DFT results

crystal; symmetry; case; functional; remark; result
gaseous HfCl3(StBu)⁻; -; doublet, anion of: (tert-butanethiolato)trichlorohafnium; ωB97X-D3(BJ); -; "Hirshfeld charge on the Hf atom 0.35 e; Hirshfeld charge on each Cl atom -0.32 e; Hirshfeld charge on the tert-butanethiolato ligand -0.38 e; Hirshfeld spin population on the Hf atom 0.76; lowest Hirshfeld spin population on one Cl atom 0.03; highest Hirshfeld spin population on one Cl atom 0.04"
a-InGaZnO₄ model prepared by cooling at 3 K/ps; -; "O atom (neighbours Ga at 1.87 Å (which has 4 O), Ga at 1.91 Å (5 O), Zn at 2.15 Å (4 O), Zn at 2.24 Å (3 O); 3.17 Å from the defect) at an O vacancy (charge 0; the missing O was bonded to 1 Ga and 3 Zn; nearest metals Ga at 1.6 Å, Zn at 1.8 Å, Zn at 1.8 Å, Zn at 3.1 Å and Ga at 3.4 Å)"; r2SCAN meta-GGA; "not checked against measurements; a learned potential made the glass; with the core hole its sign may differ"; "initial-state O 1s binding-energy shift (relative to its element's mean in the defect-free film) 1.03 eV; initial-state O 1s binding-energy shift (relative to the same atom without the defect) 0.54 eV"
decomposition of adsorbed Si(CH₃)(OC(CH₃)(CHC(CH₃)(O))) to adsorbed SiOC(CH₃)(CHC(CH₃)(O)) and adsorbed CH₃ on Mo(110); -; -; harmonic transition-state theory on optB88-vdW//rev-vdW-DF2; the same calculation in rev-vdW-DF2 missed its lab check on barriers; "log10 of the forward rate constant in s⁻¹ (200 °C) 0.3; log10 of the forward rate constant in s⁻¹ (300 °C) 2.5; log10 of the forward rate constant in s⁻¹ (400 °C) 4.0; log10 of the backward rate constant in s⁻¹ (300 °C, per site at unit coverages) 5.0"
Si₂N₂O; Cmc2₁; vacancy–F complex (Vac(N)–F(O)), charge +1, spin 1/2, about C1 symmetry, nucleus: Si with 1 O at 1.60 Å and 2 N at 1.70 to 1.73 Å, 3.2 Å from the atom with the most spin; PBEsol on HSE06 geometries; "this charge is never the stable one; the isotropic part lacks core polarization"; "isotropic ²⁹Si hyperfine coupling a -344 MHz; axial ²⁹Si hyperfine coupling b (A∥ = a + 2b) -26.2 MHz"
gas-phase dissociative electron attachment e⁻ + NHtBu → NtBu⁻ + H; -; parent molecule: tert-butylaminyl radical; ωB97M-V//ωB97X-D3(BJ); not checked against measurements; thermochemical threshold energy at 0 K 3.36 eV
gas-phase dissociation SeCl(OiPr) → Se(OiPr) + Cl; -; -; PBE0-D3(BJ)//ωB97X-D3(BJ); not checked against measurements; bond dissociation energy at 0 K 2.67 eV
CH₂C* dissociation into CH₂* and C* on the Co/Si-terminated CoSi(100) surface; -; -; harmonic transition-state theory on r2SCAN+rVV10//rev-vdW-DF2; "the same calculation in rev-vdW-DF2 missed its lab check on barriers; the surface itself rearranges; the slab's lower magnetic state isn't used"; log10 of the backward rate constant in s⁻¹ (300 °C, per site at unit coverages) 5.8
the gas-phase dissociative electron attachment e⁻ + TiHF → TiF + H⁻; -; -; PBE0-D3(BJ)//ωB97X-D3(BJ); not checked against measurements; thermochemical threshold energy at 0 K 2.08 eV
gas-phase reaction Cu(iPr-amd) → CuH + CH3CH(CH3)NC(CH3)NC(CH3)CH3; -; iPr-amd: N,N'-diisopropylacetamidinate; transition-state theory on PBE0-D3(BJ) with Lindemann falloff; "the same calculation in ωB97M-V missed its lab check on main-group rates; the saddle lies below the separated products"; log10 of the rate constant in s⁻¹ (300 °C, in 100 Pa of N2) 5.7
MoSi2; I4/mmm; free-standing 0.78 nm thick (001) film, 6 atomic layers, both faces Si-terminated and cut 1.29 Å above the next Mo layer, with 9.7 O atoms/nm² adsorbed in an ordered layer on the top face; r2SCAN meta-GGA; partly reconstructed from the ideal cut; "relaxed interlayer spacing (layers 1 and 2 from the top) 1.759 Å; relaxed interlayer spacing (layers 2 and 3 from the top) 1.192 Å; relaxed interlayer spacing (layers 3 and 4 from the top) 1.337 Å"
Br-covered Pt(111) at a coverage of 15.0 Br atoms/nm², starting from the clean surface; -; reaction 1/2 Br2(g) → Br(surface), 0.80 nm² cell; RPBE//r2SCAN+rVV10; "r2SCAN+rVV10 missed its lab check; a rebuilt layer, which a real surface needn't reach; r2SCAN+rVV10's magnetism here may be an artefact"; "mean reaction energy (from zero up to this coverage) -0.45 eV; mean reaction energy (from 11.2 per nm² up to this coverage) -0.18 eV"
[Fe(CH₂O₂)(OH)(H₂O)₄]2+ cation in aqueous media; -; "octahedral, sextet, ligand bound by 1 carboxyl O, protonated at carboxyl O; ligand, in any protonation state: formate"; ωB97M-V/SMD//B3LYP-D4 with no outer waters; -; "HOMO energy -11.545 eV; LUMO energy (may be a diffuse state) -1.889 eV; continuum solvation energy -919.3 kJ/mol; dipole moment (about the center of mass) 12.00 D"
isolated Sb adatom on Cu(111); -; -; transition-state theory on PBEsol with r2SCAN+rVV10's prefactor; "the same calculation in r2SCAN+rVV10 missed its lab check on barriers; only a scale, as the barrier is under 3 kT"; "rate per path of hopping in the easiest direction (25 °C) 3.6e+11 s⁻¹; rate per path of hopping in the easiest direction (100 °C) 4.9e+11 s⁻¹; rate per path of hopping in the easiest direction (250 °C) 6.8e+11 s⁻¹; rate per path of hopping in the easiest direction (400 °C) 8.1e+11 s⁻¹"
V_O–2F complex near the interface of a-HfO₂ on a-In₃GaZn₂O₈; -; 0.1 Å into the amorphous HfO2 from interface 1; HSE06 hybrid DFT; "one site in one model; shallow levels aren't counted"; "stable charge with the Fermi level at the VBM of amorphous In3GaZn2O8 1 e; stable charge with the Fermi level at the CBM of amorphous In3GaZn2O8 0.00 e"
electron-impact ion-pair formation from gas-phase ZrCl₂(NH₂)₂ giving ZrCl(NH₂)₂⁺ and Cl⁻; -; -; CCSD(T)//ωB97X-D3(BJ); not checked against measurements; thermochemical threshold energy at 0 K 8.03 eV
CoSi2; Fm-3m; free-standing 3.1 nm thick (100) film, 23 atomic layers, both faces Si-terminated; RPBE on rescaled r2SCAN geometries; -; density of states at the Fermi level 0.388 states/(eV atom)
aqueous cleavage of the Si-N bond of Si(NH2)2F-NHSiH3 (a cluster model of silicon nitride) by water (helped by acetic acid); -; 3 further explicit waters, etchant at 1 mol/L, an alternative to the lowest path found, associative path; ωB97M-V/SMD//B3LYP-D4; "this method missed its lab check; ωB97M-V's Si-N barriers are far below those from measured etch rates"; Gibbs energy barrier at 25 °C (largest rise from the reactants or any minimum reached first) 34.1 kJ/mol
Pca2₁ HfO₂ with 12.5% Yb on cation sites, compensated by vacancies on 3.12% of O sites; -; stress-free, one quasi-random Hf28Yb4O62 cell; DFT (PBEsol); not checked against measurements; "Hill bulk modulus 206 GPa; Hill shear modulus 89 GPa"
amorphous HfO₂ with 6.7 OH/nm²; -; "(cyclopentadienyl)tris(dimethylamido)hafnium adsorbed on a full inhibitor layer of bis(dimethylamino)dimethylsilane (bound by SiMe2(NMe2)2 + H* → SiC4H12N* + C2H7N; 1.7 per nm²), less one molecule per cell,, 1.19 nm² cell, gas at 10 Pa"; transition-state theory on ωB97M-V//r2SCAN+rVV10; "not checked against measurements; one patch of a glass that a learned potential made; with estimated vibrations"; log10 of the equilibrium fractional coverage by the intact molecule, ignoring reactions (250 °C) -0.9
gas-phase reaction MoOCl₄ + HI → MoOCl₃I + HCl; -; -; ωB97M-V//ωB97X-D3(BJ); this method missed its lab check on transition metals' reaction enthalpies; "reaction enthalpy at 298 K 1.8 kJ/mol; Gibbs energy of reaction at 100 °C and 1 bar -2.6 kJ/mol; Gibbs energy of reaction at 200 °C and 1 bar -3.5 kJ/mol; Gibbs energy of reaction at 300 °C and 1 bar -4.4 kJ/mol; Gibbs energy of reaction at 400 °C and 1 bar -5.3 kJ/mol"
amorphous In-Ga-Zn oxide (In:Ga:Zn = 1:3:6); -; "O atom (neighbours Ga at 1.85 Å (which has 3 O), Zn at 1.99 Å (4 O), In at 2.17 Å (5 O); 2.41 Å from the defect) at an O vacancy (charge 0; the missing O was bonded to 1 In, 2 Ga and 1 Zn; nearest metals Ga at 1.7 Å, Ga at 1.7 Å, Zn at 1.8 Å, In at 2.7 Å and Ga at 3.2 Å)"; LAK on r2SCAN geometries; "such values missed their lab check; a learned potential made the glass"; "quadrupole coupling C_Q of ¹⁷O 4.30 MHz; field-gradient asymmetry η 0.77"
amorphous InGaZnO_x (In/Ga/Zn molar ratio 4/2/3); -; O atom (bonded to 2 Ga and 1 Zn at 1.84 to 1.99 Å), defect-free, quenched sample 3; r2SCAN meta-GGA; "such values missed their lab check; a learned potential made the glass"; "quadrupole coupling C_Q of ¹⁷O 5.31 MHz; field-gradient asymmetry η 0.72"
gas-phase reaction ZnHI → ZnH + I; -; -; ωB97M-V//PBE0-D3(BJ); -; "bond dissociation enthalpy at 298 K 324.6 kJ/mol; Gibbs energy of reaction at 298 K and 1 bar 289 kJ/mol; Gibbs energy of reaction at 500 K and 1 bar 264 kJ/mol; Gibbs energy of reaction at 700 K and 1 bar 240 kJ/mol"
HfBr₄/HfSi(210) adsorption system (Si-terminated surface, crystal axes chosen so that b < c < a); -; -; RPBE//rev-vdW-DF2; the same calculation in rev-vdW-DF2 missed its lab check; "adsorption energy (negative if bound) -1.13 eV; formation energy (against Hf(s), HBr(g) and H2(g)) -6.63 eV"